Computed values

formula; space group; method; result
TaW2B4; Immm; SevenNet-l3i5 (machine-learned potential); "G_VRH 124.2 GPa; E_Hill 330.9 GPa; Poisson's ratio (Voigt–Reuss–Hill average) 0.332; polycrystalline P-wave velocity 5.904 km/s; aggregate shear-wave velocity VS 2.962 km/s; elastic Debye temperature θD 460.4 K"
Zr₂N₂O; I4/mmm; PBEsol; "G_VRH 38.80 GPa; E_Hill 107.5 GPa; C11 189.7 GPa; C12 131.8 GPa; C13 127.6 GPa"
LiNbO3-type zinc metastannate; R3c; SevenNet-l3i5+D3(BJ) (machine-learned potential); "G_VRH 70.79 GPa; E_Hill 186.6 GPa; C11 291.3 GPa; C12 141.0 GPa; C13 114.2 GPa; C33 232.2 GPa"
Ga₃AlAs₃Sb; R3m; PBEsol; "G_VRH 36.73 GPa; E_Hill 92.53 GPa; C11 118.5 GPa; C12 41.03 GPa; C13 32.21 GPa; C33 129.2 GPa"
Ni8SnAs2; P-1; PET-OMat-S (machine-learned potential); "G_VRH 40.27 GPa; E_Hill 111.7 GPa; Poisson's ratio (Voigt–Reuss–Hill average) 0.387; polycrystalline P-wave velocity 4.944 km/s; aggregate shear-wave velocity VS 2.127 km/s; elastic Debye temperature θD 308.1 K"
Mn₂Co₃Ni₃; P4mm; PET-OMat-S (machine-learned potential); "G_VRH 83.87 GPa; E_Hill 200.9 GPa; C11 175.3 GPa; C12 91.53 GPa; C13 76.64 GPa; C33 160.6 GPa"
Sc6SiTe5; C2/m; SevenNet-0 (machine-learned potential); "G_VRH 26.82 GPa; E_Hill 70.58 GPa; Poisson's ratio (Voigt–Reuss–Hill average) 0.316; polycrystalline P-wave velocity 4.358 km/s; aggregate shear-wave velocity VS 2.261 km/s; elastic Debye temperature θD 258.8 K"
Ba₃SiO₅ (tribarium silicate); P4̄3m; SevenNet-0+D3(BJ) (machine-learned potential); "G_VRH 30.39 GPa; E_Hill 80.53 GPa; C11 103.5 GPa; C12 63.31 GPa; C44 40.09 GPa; Poisson's ratio (Voigt–Reuss–Hill average) 0.325"